Calculations on Mg2Hf2AsP3 [Pm] (at 3 GPa) with MACE-MPA-0 (machine-learned potential) yield a frequency of the lowest Γ-point optical mode (negative values denote imaginary frequencies) of 60.16 cm^-1.

Calculations on monoclinic Si2SeS2 [Cc] with MACE-MPA-0 (machine-learned potential) yield a frequency of the lowest Γ-point optical mode (negative values denote imaginary frequencies) of 39.55 cm^-1.

Calculations on HgGaI4 [P-1] with HSE06+D3(BJ) yield a frequency of the lowest Γ-point optical mode (negative values denote imaginary frequencies) of 15.13 cm^-1.

Calculations on rutile VO2 (at 2.5 gigapascals) with PBEsol yield a frequency of the lowest Γ-point optical mode (negative values denote imaginary frequencies) of -237.4 cm^-1.

With PBEsol, we obtain for tetragonal RuYLa2Ca [P4/mmm] a frequency of the lowest Γ-point optical mode (negative values denote imaginary frequencies) of 43.13 cm^-1.

Calculations on orthorhombic Sc4AsP2Te [Cmmm] with r2SCAN yield a frequency of the lowest Γ-point optical mode (negative values denote imaginary frequencies) of 108.8 cm^-1.

With r2SCAN, we obtain for tetragonal GaCd2AgS4 [I-42m] a frequency of the lowest Γ-point optical mode (negative values denote imaginary frequencies) of 42.04 cm^-1, an average κL at room temperature of 2.631 W m-1 K-1, a lattice contribution to the thermal conductivity normal to the c axis at room temperature of 2.683 W m-1 K-1 and a κl,avg (300 K, no isotope scattering) of 2.653 W m-1 K-1.

Calculations on 4Hb-TaS2 [P6_3/mmc] (ε_biax = -1.5% in the (11-20) plane) with rVV10 yield a frequency of the lowest Γ-point optical mode (negative values denote imaginary frequencies) of 21.49 cm^-1.